Computed values

* Si<sub>2</sub>CGe(100) surface (Fmm2, #42), 12.2 Å film: hybrid DFT (HSE06) (remark: doubtful: it includes the strain energy of another functional's geometry) γ<sub>surf</sub> 1.1 J/m2
* InAu<sub>2</sub>Sb(100) surface (Pmmn, #59), 4.4 Å film: DFT (PBEsol) γ<sub>surf</sub> 0.7 J/m2
* ordered InP<sub>0.6</sub>As<sub>0.4</sub>(11-20) surface (R-3m, #166), 5.8 Å film: DFT (PBEsol) γ<sub>surf</sub> 0.7 J/m2
* Y<sub>6</sub>AsSb<sub>5</sub>(010) surface (C2/m, #12), 12.8 Å film: MACE-MPA-0 (machine-learned potential) γ<sub>surf</sub> 1.0 J/m2
* Ru<sub>2</sub>Co<sub>3</sub>Ni<sub>2</sub>(010) surface (Cm, #8), 5.3 Å film: MACE-MPA-0 (machine-learned potential) γ<sub>surf</sub> 2.5 J/m2
* ordered Hg<sub>0.2</sub>Zn<sub>0.8</sub>S<sub>0.6</sub>Se<sub>0.4</sub>(010) surface (Imm2, #44), 7.9 Å film: hybrid DFT (HSE06) γ<sub>surf</sub> 0.3 J/m2
* Ca<sub>2</sub>NbN<sub>3</sub>(110) surface (C2/c, #15), 10.8 Å film: vdW-DF3-opt2 (remark: doubtful: it includes the strain energy of another functional's geometry) γ<sub>surf</sub> 1.4 J/m2
* Mn<sub>8</sub>N(111) surface (Fm-3m, #225), 16.5 Å film: BEEF-vdW (remark: doubtful: it includes the strain energy of another functional's geometry) γ<sub>surf</sub> 2.6 J/m2
* MgHfZrAg(110) surface (P4mm, #99), 4.5 Å film: DFT (PBEsol) γ<sub>surf</sub> 1.5 J/m2
* orthorhombic-I hafnium oxide(010) surface, 10.0 Å film: N12 (remark: doubtful: it includes the strain energy of another functional's geometry) γ<sub>surf</sub> 1.8 J/m2
* gadolinium bismuthide(001) surface (Fm-3m, #225), 12.6 Å film: DFT (r2SCAN) (remark: doubtful: it includes the strain energy of another functional's geometry) γ<sub>surf</sub> 0.5 J/m2
* MgAu8Al2 (C2/m), (001) surface, 12.4 Å film: WC (remark: doubtful: it includes the strain energy of another functional's geometry) γ<sub>surf</sub> 1.4 J/m2